Computed values

K3Cu3Mn2O10 in Cm, No. 8
functional: r2SCAN+U
magnetic moment per atom: 0.0 μB/atom

Fe2Al2O5(OH)3 in Pm, No. 6
functional: r2SCAN+rVV10
magnetic moment per atom: 0.0 μB/atom

BaAtI in P4/nmm
functional: r2SCAN+rVV10
magnetic moment per atom: 0.0 μB/atom

ReMn2H6 in Fm-3m, No. 225
functional: r2SCAN+rVV10
magnetic moment per atom: 0.0 μB/atom

Li2BeTiS4 in I-4, No. 82
functional: DFT (r2SCAN)
magnetic moment per atom: 0.0 μB/atom

LuPaRh2 in Pmn21, No. 31
functional: DFT (r2SCAN)
magnetic moment per atom: 0.0 μB/atom

LuZr2Ga3 in Cmcm, No. 63
functional: DFT (r2SCAN)
magnetic moment per atom: 0.0 μB/atom

MnRhO3 in R3, No. 146
functional: hybrid DFT (HSE06)
magnetic moment per atom: 0.8 μB/atom